Simulation summary

1. am-Al₂O₃ with 7.2 F per nm² of surface, reaction Al* + 3 F* + 3 Hhfac(g) → Al vacancy + Al(hfac)3(g) + 3 HF(g) at a top Al atom (originally bonded to 2 O and 2 F), 1.11 nm² cell: rev-vdW-DF2//r2SCAN+rVV10 (remark: r2SCAN+rVV10 missed its lab check on which materials etch; one patch of a glass that a learned potential made; the surface is metastable, as it has a lower form) overall reaction energy per atom removed 1.54 eV
2. amorphous-state HfF₄, reaction Hf* + 4 F* + HNMe2(g) → Hf vacancy + HfF3(NMe2)(g) + HF(g) at a top Hf atom (originally bonded to 6 F), 1.39 nm² cell: r2SCAN+rVV10 (remark: this method missed its lab check on which materials etch; one site of one small amorphous model) overall reaction energy per atom removed 4.10 eV
3. 5-coordinate surface site on α-AlF₃(011̄2), reaction Al* + 3 F* + SiBr4(g) → Al vacancy + AlF2Br(g) + SiFBr3(g) at a top Al atom (originally bonded to 5 F), 1.92 nm² cell: RPBE//r2SCAN+rVV10 (remark: r2SCAN+rVV10 missed its lab check on which materials etch) overall reaction energy per atom removed 2.97 eV
4. fluorinated wurtzite ZnO(10-10), with 11.9 F per nm², reaction Zn* + 2 F* + DME(g) → Zn vacancy + ZnF2(DME)(g) (DME = 1,2-dimethoxyethane) at a top Zn atom (originally bonded to 4 F and 1 O), 1.34 nm² cell: r2SCAN+rVV10 (remark: not checked against measurements; the surface is metastable, as it has a lower form) overall reaction energy per atom removed 1.54 eV
5. periodic bulk crystal of ScF₃ (Pm-3m), etch reaction ScF3(s) + 2 PMe3(g) → ScF3(PMe3)2(g): HSE06-D3(BJ)//r2SCAN+rVV10 (remark: only r2SCAN+rVV10 has a lab check's verdict) overall reaction energy per atom removed 1.46 eV
6. HfF₄(100) + 1 HfF₄ unit, reaction Hf* + 4 F* + 2 Sn(acac)2(g) → HfF2(acac)2(g) + 2 SnF(acac)(g) at the added Hf atom (originally bonded to 6 F), 1.52 nm² cell: ωB97M-V//r2SCAN+rVV10 (remark: r2SCAN+rVV10 missed its lab check on which materials etch) overall reaction energy per atom removed 1.11 eV
7. clean m-HfO₂(1̄11), reaction Hf* + 4 iPrOH(g) → Hf vacancy holding 4 H + Hf(OiPr)4(g) at a top Hf atom (originally bonded to 6 O), 1.31 nm² cell: HSE06-D3(BJ)//r2SCAN+rVV10 (remark: r2SCAN+rVV10 missed its lab check on which materials etch; the last uptake includes an O atom's return to its site) overall reaction energy per atom removed -0.56 eV
8. fluorinated (010)-oriented beta-phase Ga₂O₃, fluorine areal density 11.6×10¹⁴ cm⁻², reaction Ga* + 3 F* + SiCl4(g) → Ga vacancy + GaF2Cl(g) + SiFCl3(g) at a top Ga atom (originally bonded to 3 F and 2 O), 1.37 nm² cell: rev-vdW-DF2//r2SCAN+rVV10 (remark: r2SCAN+rVV10 missed its lab check on which materials etch; the surface is metastable, as it has a lower form) overall reaction energy per atom removed 3.10 eV
9. fluorinated (111) surface of cubic bixbyite In₂O₃, 3.4 F atoms/nm², reaction In* + 3 F* + CH4(g) → In vacancy + InF2(CH3)(g) + HF(g) at a top In atom (originally bonded to 3 O and 3 F), 1.78 nm² cell: r2SCAN+rVV10 (remark: this method missed its lab check on which materials etch) overall reaction energy per atom removed 7.07 eV
10. LaF₃ (0001) surface, reaction La* + 3 F* + CH4(g) → La vacancy + LaF2(CH3)(g) + HF(g) at a top La atom (originally bonded to 9 F), 1.33 nm² cell: RPBE//r2SCAN+rVV10 (remark: r2SCAN+rVV10 missed its lab check on which materials etch) overall reaction energy per atom removed 5.84 eV
11. GaF3(01-12) at its fivefold site, reaction Ga* + 3 F* + 3 SiI4(g) → Ga vacancy + GaI3(g) + 3 SiFI3(g) at a top Ga atom (originally bonded to 5 F), 2.01 nm² cell: HSE06-D3(BJ)//r2SCAN+rVV10 (remark: r2SCAN+rVV10 missed its lab check on which materials etch) overall reaction energy per atom removed 1.06 eV
12. amorphous ZrF4, reaction Zr* + 4 F* + 2 SiCl4(g) → Zr vacancy + ZrF2Cl2(g) + 2 SiFCl3(g) at a top Zr atom (originally bonded to 6 F), 1.39 nm² cell: rev-vdW-DF2//r2SCAN+rVV10 (remark: r2SCAN+rVV10 missed its lab check on which materials etch; one site of one small amorphous model) overall reaction energy per atom removed 1.89 eV